First-principles data

Formula  Space group  Case  Functional  Remark  Result
Pb2GeSiO8  C2/m  on the lattice of Sn2GeSiO8  vdW-DF-C09  doubtful  hole mass (harmonic mean over directions) 7.672 m_e
Ga<sub>2</sub>B<sub>3</sub>N<sub>4</sub>P  #160  -  PBE+D3(BJ)  -  density 4.706 g/cm³; mean distance to the nearest neighbour 1.706 Å; lattice constant a 2.689 Å; lattice constant c 43.77 Å; mean distance from the Ga site to its first shell of neighbours 1.884 Å
NaLi2F3  I4/mmm  +2% uniaxial strain along [001]  rSCAN  -  theoretical smallest direct gap 8.072 eV
intermetallic NiIn<sub>3</sub>  #123  -  DFT-PBE  -  lowest optical phonon at the zone centre (negative if imaginary) -29.61 cm⁻¹
GeSnS<sub>2</sub>Se<sub>2</sub>  -  freestanding sheet, biaxially strained in plane by +2.4%  DFT-r2SCAN  without LO-TO splitting  highest zone-center phonon 334 cm-1
intermetallic AuZn<sub>2</sub>Ga<sub>2</sub>  #37  -1.5% equibiaxial strain in (010)  DFT-PBE  doubtful  strain normal to the (010) plane 1.625 %
gallium aluminum nitride GaAlN<sub>2</sub>  #156  P3m1 configuration, 17% heteroatomic pairs  SCAN  -  theoretical band gap 2.97 eV
lithium silver chloride Li<sub>4</sub>AgCl<sub>5</sub>  #166  -  PET-MAD-S 1.6 (machine-learned potential)  -  formation energy -1.79 eV/atom